Computed values

Ba3Zn4Si4 (Immm), neutral Si-on-Zn antisite (4-fold site), 33-atom cell by r²SCAN => density of states N(E) averaged over approximately E$_{F}$ ± 0.4 eV 0.327 states/eV per atom
Au$_{4}$Si (C222$_{1}$, #20), Ge substituting for Si, substituted fraction x = 1/6 by r2SCAN+SOC (remark: doubtful: it includes the strain energy of another functional's geometry) => substitution energy 0.48 eV
Ag$_{4}$HfSc (P4/mmm, #123), (101)-oriented surface, 13.0 Å thick film by LDA => density of states N(E) averaged over approximately E$_{F}$ ± 0.2 eV 0.839 states/eV per atom
SrRh2Sn2 (P4/nmm) by PBEsol => frequency of the lowest Γ-point optical mode (negative values denote imaginary frequencies) 48.13 cm⁻¹
Ag$_{8}$SbAs$_{2}$ (C2/m, #12) by HSE06 => theoretical band gap 0.00 eV
Rh$_{5}$Cr (P$\bar{6}$2m, #189), (10$\bar{1}$0)-oriented surface, 16.0 Å thick film by optB88-vdW (remark: doubtful: it includes the strain energy of another functional's geometry) => surface energy per unit area 2.88 J/m^2
Cu$_{9}$AuPt$_{2}$ (P4/mmm, #123), neutral Cu antisite on the Au site, relative to the pure elements, supercell of 48 atoms by vdW-DF-C09 (remark: doubtful: it includes the strain energy of another functional's geometry) => E$_{form}$ 0.32 eV
Ni$_{2}$Pt$_{3}$Co (Cmmm, #65) by PET-OMat-S (machine-learned potential) => average volume per atom 13.4 Å³ per atom
Ti2Rh3Cu (P-3m1), (10-10) surface, 3.7 Å film by HSE06 => theoretical band gap 0.00 eV
MgHg4SeTe4 (Imm2), (010) surface, 9.1 Å film by r²SCAN (remark: doubtful: the cells may differ in a second way, such as a distortion that only some of them made, so their differences needn't come from the stated change) => theoretical min. direct gap 0.887 eV
InGa3Al2N6 (Pmm2), O substituting for N (site 2 of 4), 1 in 12 by r²SCAN => lattice parameter a 3.196 Å, unit cell dimension b 9.771 Å, cell length c 4.523 Å, avg. dopant–NN distance (4 neighbors) 2.042 Å, atomic volume change ΔΩ/Ω$_{0}$ 0.979 %
NaO (Immm), (010) surface, 19.4 Å film by TASK => ionization potential (IP) 3.56 eV
Pt$_{6}$Y$_{2}$P (R$\bar{3}$m, #166), (0001)-oriented surface, 17.0 Å thick film by N12 => WF 4.49 eV
GaRbP (C2/m, #12), neutral P self-interstitial, 36 atoms/cell by HSE06 => theoretical largest energy gap near the Fermi level 0.997 eV, theoretical HOMO-LUMO energy gap ΔE$_{HL}$ 0.000 eV
LiBeN (P21/c), (001) surface, 7.1 Å film by PBEsol => ionization potential (IP) 4.97 eV
C15 Ni$_{2}$Gd, Ca substituting for Gd, 25% Ca doping by PBEsol => lattice parameter a 7.073 Å, avg. dopant–NN distance (16 neighbors) 2.968 Å, atomic volume change ΔΩ/Ω$_{0}$ -0.176 %